DFT results

At the r2SCAN+rVV10 level, a single Au adatom at an A step (with a square microfacet) of Re(0001) shows a total-energy difference, adatom at the base of the step minus adatom on the terrace of -0.715 eV.
At the r2SCAN+rVV10 level, a single Bi adatom at a close-packed step of fcc Co(100) shows a total-energy difference, adatom at the base of the step minus adatom on the terrace of -0.527 eV.
According to PBEsol, a single Al adatom at an A-type step on Al(111) with 50% Mg in the edge row, at every other site (remark: the adatom is metastable, as it's lower once it enters or rearranges the surface; the added element's arrangement is assumed) has a total-energy difference, adatom at the base of the step minus adatom on the terrace of -0.674 eV.
According to PBEsol, a single Mn adatom at a square-microfacet (A-type) step on the Rh(111) surface has a total-energy difference, adatom at the base of the step minus adatom on the terrace of -0.990 eV.
At the r2SCAN+rVV10 level, a single Mn adatom at a close-packed step on vicinal Ni(100) shows a total-energy difference, adatom at the base of the step minus adatom on the terrace of -0.391 eV.
At the PBEsol level, a single Nb adatom at a close-packed step of Mo(110) shows a total-energy difference, adatom at the base of the step minus adatom on the terrace of -0.885 eV.
At the r2SCAN+rVV10 level, a single Ru adatom at a close-packed step on vicinal Pt(100) shows a total-energy difference, adatom at the base of the step minus adatom on the terrace of -0.205 eV.
At the PBEsol level, a single Fe adatom at a close-packed step on vicinal W(110) shows a total-energy difference, adatom at the base of the step minus adatom on the terrace of -0.408 eV.
At the RPBE level, a single Mn adatom at a square-microfacet (A-type) step on the Cu(111) surface shows a total-energy difference, adatom at the base of the step minus adatom on the terrace of -0.562 eV.